Computed values

Crystal & Space group & Method & Remark & net magnetic moment μ [μB/atom] \\
\hline
CsY2Zr2N5 & R-3m & r2SCAN meta-GGA & - & 0.00 \\
LaMgPd & P-62m & r2SCAN meta-GGA & - & 0.00 \\
Cs2Mg25H52 & C2/m & r²SCAN+rVV10 & - & 0.00 \\
Mg2VO3 & Immm & HSE06 hybrid DFT & - & 0.00 \\
La4Cu2Ga2Si2BrF & R3m & r²SCAN+rVV10 & - & 0.00 \\
Mg4Al15Si13N35 & P3m1 & r2SCAN meta-GGA & - & 0.00 \\
BaAg2SiSe4 & Ama2 & r²SCAN+rVV10 & - & 0.00 \\
NaLa3Tl4 & Im-3m & r2SCAN meta-GGA & - & 0.11 \\
NiSnF6 & R-3 & r2SCAN meta-GGA & - & 0.00 \\
GaVI2Br & Cmcm & r²SCAN+rVV10 & - & 0.00 \\
LaSc8Ge2S8 & P2/m & r2SCAN meta-GGA & - & 0.00 \\
Ni12P5 & I4/m & r2SCAN meta-GGA & - & 0.00 \\
MnW7O24 & P-1 & r²SCAN+U & the magnetic order is undecided & 0.00 \\
Li2Ni2Al3 & I4/mmm & r2SCAN meta-GGA & - & 0.00 \\
LiCuCdSiS4 & I-4 & HSEsol & - & 0.00 \\
Sc2InTe4 & Cmcm & r²SCAN+rVV10 & - & 0.00 \\
Sr2MnCu2N & Cmmm & r2SCAN meta-GGA & - & 0.00 \\
KCu2NiO6 & Cmcm & r2SCAN meta-GGA & the magnetic order is undecided & 0.30 \\
Ta6MoN7 & P31 & r2SCAN meta-GGA & - & 0.00 \\
montroseite VO(OH) & - & r2SCAN meta-GGA & - & 0.50 \\
FeRh2Zn & Fm-3m & r2SCAN meta-GGA & - & 1.10 \\
Bi3TiF13 & Cmcm & r2SCAN meta-GGA & - & 0.00 \\
CuNiTe2 & P-3m1 & r2SCAN meta-GGA & - & 0.00 \\
Hg3TeSe2 & C2 & r²SCAN+D4 & - & 0.00 \\
Cs12LiAg5BiTa5Te24 & F222 & r2SCAN meta-GGA & - & 0.00 \\
PtTiS4 & P4122 & r²SCAN+rVV10 & - & 0.00 \\
CsRe8Te8Se8Cl31 & P1 & HSE06+D3 & - & 0.00 \\
LiCu3SiSe4 & Pnma & r2SCAN meta-GGA & - & 0.00 \\
Ti7TaAu8 & P4mm & r2SCAN meta-GGA & - & 0.00 \\
SrPd7ClF15 & R3 & r2SCAN meta-GGA & - & 0.08 \\
Ta3Nb2O11ClF & Pmmn & r²SCAN+D4 & - & 0.00 \\
AuIn7Ga24P32 & P-42m & r²SCANh & - & 0.00 \\